First-principles data

r2SCAN+SOC gives the (100) Pd5Au surface [C2/m] (11.3 Å thick) a density of states within about 0.2 eV of the Fermi energy of 1.775 states/eV per atom.
GGA-PBEsol gives the (100) Mg3Ge2 surface [P4_32_12] (8.0 Å thick) a density of states within about 0.2 eV of the Fermi energy of 0.233 states/eV per atom.